Calculated properties

HSE06 on r2SCAN geometries run on amorphous Ga-Zn-O with Ga:Zn = 2:1, Ga atom (neighbours O at 1.81, 1.83, 1.86 and 1.87 Å; nearest metal Zn at 3.13 Å; 6.2 Å from the defect) at an O vacancy holding one H (charge 0; as H on metal; the missing O was bonded to 2 Ga and 1 Zn; nearest metals Ga at 1.8 Å, Ga at 1.8 Å, Zn at 2.2 Å, Ga at 3.0 Å and Zn at 3.1 Å) (remark: a learned potential made the glass; this form is never the stable one in HSE06) finished: s-projected atomic spin population (PAW sphere) = 0.002 electrons, p-projected spin density integrated over the atomic PAW sphere = 0.002 electrons, local d spin magnetization in the PAW sphere = 0.000 electrons
PBEsol on r2SCAN geometries run on ruthenium monosilicide (space group Pm3̄m, No. 221), Al diffusing by the vacancy mechanism, substitutional on the Ru site, paired with V_Ru (remark: not checked against measurements; an upper bound; activation energies built on it missed their lab check) finished: activation energy for migration in three dimensions = 3.86 eV, E_saddle,max (solute hops) − E_min (solute–vacancy pair) = 1.28 eV
HSE06 on r2SCAN geometries run on strontium difluoride (space group Fm3̄m, No. 225), mode I cleavage on (211), CaF2-type, interlayer spacing of 1.18 Å at the cleavage plane, mixed Sr–F termination on both faces (remark: not checked against measurements; the clean faces are a reconstruction, which may need heat to form) finished: ideal work of separation to form two surfaces relaxed with (1×1) periodicity = 1.12 J m⁻²
a mean-field microkinetic model on optB88-vdW//rev-vdW-DF2 (worse than guessing on published processes) run on thermal ALD of Ru on Ru(10-15) from Ru(PhEt)(chd), then N2H4, doses: 10 Pa for 2 s then 100 Pa for 10 s, with 5 s purges, PhEt: ethylbenzene, chd: 1,3-cyclohexadiene (remark: this model missed its lab check; every site acts as a step edge in the model; the precursor already loosens a ligand as it lands; the model has no sink for the precursor's carbon, so any that stays limits growth; unlimited, CVD-like growth from an endless supply of gas, with solid C favoured; not yet steady) finished: net number of Ru atoms deposited per unit area per cycle at 300 °C = 620 atoms/nm²
rev-vdW-DF2 run on Ag in place of one Ni atom 0.1 Å below the Ni/Si-terminated NiSi(010) surface, axes b < a < c finished: perpendicular height of silver measured from the outermost atoms of the clean surface = 0.40 Å, off-center displacement of Ag = 0.50 Å, Ag–Si NN distance = 2.57 Å, Ag–Ni NN distance = 2.70 Å, q_Bader(Ag) = -0.12 e, maximum host-atom displacement = 0.47 Å
LAK ΔSCF on r2SCAN geometries run on amorphous multicomponent oxide with In, Ga and Zn cations in a mole ratio of 1:4:1, Zn atom (neighbours O at 1.92, 1.96 and 2.05 Å; H at 1.83 Å; nearest metal Ga at 2.61 Å; 1.83 Å from the defect) at an O vacancy holding one H (charge -1; as H on metal; the missing O was bonded to 1 In, 1 Ga and 2 Zn; nearest metals Zn at 1.9 Å, Zn at 2.0 Å, Ga at 2.2 Å, In at 2.2 Å and Ga at 3.4 Å) (remark: not checked against measurements; a learned potential made the glass; metals trap two of the electrons, and in HSE06 such forms are almost never as stable as charge +1; includes a lasting rearrangement of the glass; without the cell's charged background, about 0.2 eV higher per unit of positive charge) finished: Zn 2p core-level shift (CLS) from the mean Zn binding energy in the pristine film = 0.23 eV
DD-PBE0 on HSE06 geometries run on boron nitride (space group F4̄3m, No. 216), substitutional Co impurity at the B site, charge +1, spin 1/2, about Cs symmetry, nucleus: Co with 4 N at 1.74 to 1.75 Å, part of the defect and with the most spin finished: Voronoi spin population of the atom = 0.822 electrons
transition-state theory with Eckart tunneling on r2SCAN-D4//ωB97X-D3(BJ) run on gas-phase ligand exchange between TaBr₅ and Al(N(CH₃)₂)3 to form Ta(N(CH₃)₂)Br₄ and Al(N(CH₃)₂)2Br (remark: not checked against measurements; in ωB97M-V at 300 °C it's limited by collisions, so only an upper bound; overstated, as the saddle lies below the reactants) finished: log10 of the bimolecular rate constant in cm³/(molecule·s) at 100 °C (high-pressure limit) = -9.7, log10 of the bimolecular rate constant in cm³/(molecule·s) at 200 °C (high-pressure limit) = -9.7, log10 of the bimolecular rate constant in cm³/(molecule·s) at 300 °C (high-pressure limit) = -10.1, log10 of the bimolecular rate constant in cm³/(molecule·s) at 400 °C (high-pressure limit) = -10.9
HSE06 run on ordered AlSb₀.₅As₀.₅ (space group P4̄m2, No. 115), Ti in an interstitial position, ordered phase of the alloy (remark: a lower state may be missing; a further charge may be stable; this method missed its lab check) finished: highest stable defect charge state = 2 e, q_min (lowest stable charge state) = 0.00 e
r2SCAN run on wurtzite AlN co-doped with Sr (12.5% of cation sites) and Ge (12.5% of cation sites), stress-free, one Al₃₆Sr₆Ge₆N₄₈ SQS, most favourable unconstrained ferroelectric reversal path identified in a cell of 48 f.u. (remark: not checked against measurements) finished: barrier height for polarization switching = 63.4 meV per formula unit
HISS run on H added to a regular Ge-Ge bond near the nitridated GeO₂/Ge(001) interface, Ge side of interface 2, d = 1.1 Å (remark: one site in one model; its rebonding leaves an atom further out short of a bond; the passivant doesn't stay bonded at the defect; not checked against measurements) finished: energy required to remove the H atom to a free neutral atom at fixed defect charge +1 = 3.90 eV
r2SCAN on HSE06 geometries run on 4H-SiC (space group P63mc), Pd on Si's site, 4H polytype, charge -2, spin 1, on the hexagonal site of Si, about C3v symmetry, nucleus: Pd with 4 C at 2.09 to 2.14 Å, part of the defect and with the most spin (remark: transition-metal guests' couplings missed their lab check; the ground state is unsure; the orbital term is left out, and may be large) finished: anisotropic hyperfine parameter b for ¹⁰⁵Pd (A∥ = a + 2b) = 14.9 MHz
ωB97X-D3(BJ) run on transition state of the gas-phase protolysis Ti(CH3CH(CH3)O)4 + HCOOH → Ti(CH3CH(CH3)O)3(HCOO) + CH3CH(CH3)OH, via the spin-singlet route finished: Ti-O distance (breaking bond) = 1.96 Å, Mayer bond order of the breaking Ti–O bond = 0.57, H-O distance (breaking bond) = 1.15 Å, Mayer bond order of the breaking H–O bond = 0.63, length of the forming Ti–O bond = 2.27 Å, Mayer bond order of the forming Ti-O bond = 0.29
r2SCAN+rVV10 run on hydroxylated alpha-Al₂O₃ (0001) carrying 15.3 × 10¹⁴ bridging OH/cm², band of the torsion of OH bonded to Mo (mixed with the bend of OH bonded to two Al; antisymmetric Al-O stretch of OH bonded to two Al; one mode per cell) at the reacting site after the step O-MoF5* + H2O → O-MoF4(OH)* + HF (earlier: MoF6 binds at O-H and loses F as HF), cell area 1.4 nm² (remark: the product may have lower forms; less sure, as it couples to atoms that were held) finished: contribution of the assigned motion to the band = 44 %
LC-ωPBE-D3(BJ)/SMD//B3LYP-D4 run on Si-Si bond cleavage in Si(OH)₃-Si(SiH₃)₃ (a cluster model of silicon) by F⁻ in aqueous solution, 3 additional explicit water molecules, 1 M etchant, associative mechanism (remark: this method missed its lab check; the vibrations don't confirm a saddle) finished: G(TS2) − G(separated reactants) for the Si–Si bond-breaking step at 25 °C = 50.6 kJ/mol
r2SCAN ΔSCF on HSE06+D3(BJ) geometries run on a-Al₂O₃/1L-MoS₂ heterostructure, S atom (bonded to 3 Mo at 2.38 to 2.39 Å; 3.1 Å from the defect's centre; 1.6 Å into the monolayer MoS2 from the interface) at S on O's site (charge 0; 1.0 Å into the amorphous Al2O3 from the interface) in a stack (remark: atoms' shifts narrowly missed their lab check; one small model of the interface) finished: S 2p chemical shift relative to the same atom in the absence of the defect = -0.09 eV
r2SCAN run on wurtzite GaN (space group P63mc), Pt on Ga's site, charge -1, 2 unpaired electrons finished: off-center displacement of Pt = 0.32 Å
r2SCAN run on hafnium disilicide (space group Cmcm, No. 63), isolated 0.73 nm thick (001) slab, number of atomic layers N = 4 finished: density of states at the Fermi level = 0.342 states/(eV atom)
r2SCAN run on added hydrogen atom in amorphous Cu₆₀Zr₄₀, one cell, most stable site, distances to neighboring Zr atoms 2.07, 2.12, 2.12 and 2.14 Å, without ZPE correction (remark: this method missed its lab check on diffusion barriers; a learned potential made the glass) finished: incorporation energy per atom at the most stable site (H₂ gas reference) = -0.91 eV
LC-ωPBE-D3(BJ)/SMD//B3LYP-D4 run on the aqueous cleavage of the Si-Ge bond of Si(OH)-Ge at a corner of a ten-atom cage cut from silicon and capped with H, as on a (111) face, with Si elsewhere (a cluster model of SiGe) by HF, 3 further explicit waters, etchant at 1 mol/L, associative path (remark: this method missed its lab check; rough, as its top isn't a saddle; ωB97M-V's barriers for Ge and SiGe are far above those from measured etch rates) finished: Gibbs free energy barrier at 25 °C (largest rise from the reactants or any preceding minimum) = 88.6 kJ/mol, log10 of the pseudo-first-order Eyring rate constant per bond in s⁻¹ at 25 °C and 1 mol/L etchant = -2.7
ωB97M-V/SMD//B3LYP-D4 run on first transition state in the aqueous cleavage of the Si-C bond of Si(OSiH3)2(OH)-CH3 (a cluster model of a low-k organosilicate) by water (helped by ethylenediamine), 3 further explicit waters, etchant at 1 mol/L, associative path; at this point: Si-O forms and H transfer finished: WBI of the Si–C bond to the leaving group = 0.80, IAO net charge q(Si) of the central atom = 1.76 e, IAO-derived partial atomic charge on the C being displaced = -0.91 e, Wiberg bond index of the forming Si–O bond = 0.25
LDA on r2SCAN+rVV10 geometries run on orthorhombic (Pca2_1) ZrO₂(111) ferroelectric capacitor with Ru(0001) electrodes at zero bias, abrupt-interface single-domain slab with 8 cation planes, film lattice imposed in plane on hcp Ru, zero of polarization at cubic fluorite (remark: the same calculation in r2SCAN+rVV10 missed its lab check; includes any change in the interface's bonding) finished: ΔφBn on switching P from pointing toward the electrode to pointing away from it = -0.23 eV
ωB97M-V/SMD//B3LYP-D4 run on the aqueous cleavage of the Al-O bond of Al(OH)2(H2O)-OAl(OH)2(H2O) (a cluster model of Al2O3) by H2SO4, 3 further explicit waters, etchant at 1 mol/L, its parts already together, a path on which the metal first binds the new group (remark: this method missed its lab check; includes the metal's uptake of water; the metal may hold too few waters; forms with a further bridge, which can be much lower, were left out) finished: Gibbs free energy of the reactant complex relative to the separated reactants at 25 °C = -86.8 kJ/mol, Gibbs energy of activation for TS1 measured from the separated reactants (Al-O formation and H transfer, 25 °C) = -60.5 kJ/mol, product-complex free energy at 25 °C, referenced to the free reactants = -90.6 kJ/mol
r2SCAN on HSE06 geometries run on α-quartz SiO2 (space group P3221), S on O's site next to interstitial Cu, charge 0, spin 1/2, about C1 symmetry, nucleus: O with 2 Si at 1.62 Å, 3.21 Å from the atom with the most spin (remark: this charge is never the stable one; in a test radical the isotropic part was over 25% off the all-electron value) finished: Fermi contact hyperfine coupling a_iso of ¹⁷O = -11.4 MHz, axial component of the ¹⁷O hyperfine tensor, (A∥ − A_iso)/2 = -0.90 MHz